Computed values

[r²SCAN] Ba3SrCa2 (space group P4/mmm): mean Bader charge (Ba) = 0.59 e, mean Bader charge (Sr) = -0.23 e, mean Bader charge (Ca) = -0.77 e
[r²SCAN] ZnCuPt (space group Imm2): elastic constant (C11) = 290 GPa, elastic constant (C12) = 131 GPa, elastic constant (C13) = 114 GPa, elastic constant (C22) = 207 GPa, elastic constant (C23) = 176 GPa, elastic constant (C33) = 284 GPa